Task: estimate the r2SCAN result for Zn2V2O7 in P21/c.
Answer: modulus of elasticity in shear 47 GPa and E 122 GPa

Q: What does r2SCAN give for Sc6Se2S in P21/c?
A: The calculated band gap E_g is 0.00 eV.

Q: What does HSE06 with independent particles, at long wavelengths give for CsCu3O2 in No. 164?
A: The HSE06 independent-particle birefringence in the long-wavelength limit is 0.242 and the independent-particle refractive index n(λ → ∞) from the HSE06 band structure is 1.95.

Task: estimate the r2SCAN result for iron triantimonide (FeSb3) in No. 204.
Answer: E_f 0.05 eV per atom

Task: estimate the r2SCAN result for V3Cr2B6 in Cmmm.
Answer: E_f -0.70 eV per atom

Task: estimate the r2SCAN result for LiGe3SbTe5 in No. 160.
Answer: lattice thermal conductivity κ_a at 300 K from r2SCAN BTE calculations 1.11 W m⁻¹ K⁻¹, r2SCAN lattice thermal conductivity κ_L in the b direction at 300 K from the phonon Boltzmann equation 1.11 W m⁻¹ K⁻¹, c-axis κ_lat at 300 K from first-principles Boltzmann transport (r²SCAN) 0.34 W m⁻¹ K⁻¹, thermal-conductivity-weighted median phonon mean free path at 300 K from r2SCAN BTE calculations 5.2 nm, Tr(κ_L)/3 of the isotopically pure material at 300 K (BTE, r2SCAN functional) 0.86 W m⁻¹ K⁻¹ and τ_4ph⁻¹/τ_tot⁻¹ for heat-carrying modes (r2SCAN-BTE, T = 300 K) 17.5 %

Q: What does r2SCAN+rVV10, with independent particles give for Zr2PSe2 in R-3m?
A: The film k at 365 nm is 1.78 and the film n at 365 nm is 3.08.

Q: What does HSE06 give for Y6MoO12 in No. 148?
A: The calculated band gap E_g is 3.84 eV.